Simulation summary

With r2SCAN with HSE06 band edges, we obtain for a Fe substitutional on Sb (FeSb) in PbSb2O6-type CaSb2O6 (optimal growth conditions for forming the defect) (remark: further charges may be stable) a formation energy E_f of the defect with charge +1 for a Fermi level at the top of the valence band of 0.73 eV, a formation energy E_f of the defect with charge 0 for a Fermi level at the top of the valence band of 1.53 eV, a formation energy E_f of the defect with charge -1 for a Fermi level at the top of the valence band of 4.59 eV and a formation energy E_f of the defect with charge -2 for a Fermi level at the top of the valence band of 8.31 eV.

Calculations on Fe2PdPt6 [C2/m] with r2SCAN + spin-orbit coupling yield an orbital magnetic moment of iron with spins along [1 0 −3] of 0.080 Bohr magnetons, an orbital magnetic moment of palladium with spins along [1 0 −3] of 0.001 Bohr magnetons, an orbital moment μL of Fe for b-axis magnetisation of 0.077 Bohr magnetons and an orbital moment μL of Pd for b-axis magnetisation of -0.006 Bohr magnetons.